Calculated properties

We ran harmonic transition-state theory on rev-vdW-DF2 on the reaction SiH$_3$N(CH$_3$)$_2$* → SiH$_2$N(CH$_3$)$_2$* + H* on Ni/Si-terminated NiSi(111) with 1.9 dmap (1-dimethylamino-2-propoxide) per nm² preadsorbed (1.54 nm² cell, dmap: 1-dimethylamino-2-propoxide) (remark: this method missed its lab check on clean surfaces' barriers; the layer has a lower arrangement that the search missed; any barrier to entering the layer is left out; may be too fast, as any rise to the separated fragments isn't counted) and found that its log10 of the reaction probability per collision from the gas (300 °C, if the layer doesn't block it) is 0.0.
We ran r2SCAN on HSE06 geometries on F$_{O}$–Sr$_{Zr}$ in baddeleyite (zirconia) (charge 0, spin 1/2, on the O site with 3 Zr at a mean 2.09 Å, about C1 symmetry, nucleus: Zr with 7 O at 2.05 to 2.25 Å, 3.12 Å from the atom with the most spin) (remark: this charge is never the stable one) and found that its quadrupole coupling eQVzz/h of ⁹¹Zr is -22.5 MHz and its net spin on the atom (in its Voronoi cell) is -0.004 electrons.
We ran LAK on r2SCAN geometries on a Ga atom (neighbours O at 1.83, 1.84 and 1.90 Å; H at 1.61 Å; nearest metal Zn at 2.99 Å; 1.61 Å from the defect) at an O vacancy holding one H (charge +1; as H on metal; the missing O was bonded to 2 Ga and 2 Zn; nearest metals Zn at 1.8 Å, Ga at 1.9 Å, Ga at 2.4 Å, Zn at 2.4 Å and Ga at 3.5 Å) in amorphous oxide with a metal composition of In:Ga:Zn = 1:3:6 (remark: such values missed their lab check; a learned potential made the glass) and found that its quadrupole coupling C_Q of ⁷¹Ga is 14.8 MHz and its field-gradient asymmetry η is 0.01.
When the gas-phase dissociative electron attachment e⁻ + Zr(GeH3)(NMe2)3 → Zr(NMe2)3⁻ + GeH3 is calculated with ωB97M-V//ωB97X-D3(BJ) (remark: not checked against measurements), the thermochemical threshold energy at 0 K is 2.84 eV.